Computed values

| crystal | space group | system | theory | remark | result |
|---|---|---|---|---|---|
| KSnPBr₂ | P-6m2, No. 187 | - | PW91 | doubtful | average DOS within approximately ±0.2 eV of the Fermi level 0.917 states/eV per atom |
| NaLiTaNbO₆ | R3, No. 146 | ε_biax = -3% in the (11-20) plane | PBE | - | length of lattice vector c 13.53 Å; crystal density 5.895 g/cm^3; avg. NN distance rNN 1.961 Å; distance from lithium to the closest atom in its first coordination shell 2.124 Å; maximum first-shell Li–neighbour separation r_max 2.353 Å; out-of-plane strain ε⊥ for the (11-20) orientation 1.879 % |
| Ga₂AlN₃ | Cm, No. 8 | -4.5% biaxial strain parallel to (100), zero out-of-plane strain | PBE | - | hole eff. mass (directional harmonic avg.) 0.594 m_0; elastic strain energy 67.80 meV per atom; average in-plane stress (σxx + σyy)/2 (tensile > 0) -23.06 GPa |
| In₃Ga₃Al₂As₈ | P3m1, No. 156 | ε_biax = +2.4% in the (0001) plane | PBE | - | elastic strain energy 11.35 meV per atom; average in-plane stress (σxx + σyy)/2 (tensile > 0) 2.845 GPa |
| K₂TaNbO₆ | P4mm, No. 99 | +1.5% axial strain in the [100] direction | optB88-vdW | doubtful | hole eff. mass (directional harmonic avg.) 1.520 m_0 |
| TaWSe₂Te₂ | P-6m2, No. 187 | ε_biax = +1.5% in the (0001) plane | PBE+D3(BJ) | - | calculated E_gap 0.0 eV |
| KLaZr2O6 | Amm2 | - | SCAN | - | formation energy from the elements -3.6 eV per atom |
| HfVO₄ | Cmmm, No. 65 | +1.6% [100] uniaxial strain, lateral dimensions fixed | PBE | - | average DOS within approximately ±0.2 eV of the Fermi level 0.551 states/eV per atom; spin polarization near the Fermi level 100 %; maximum local spin moment 1.056 μ_B; elastic strain energy 4.019 meV per atom; tension-positive uniaxial stress 6.316 GPa |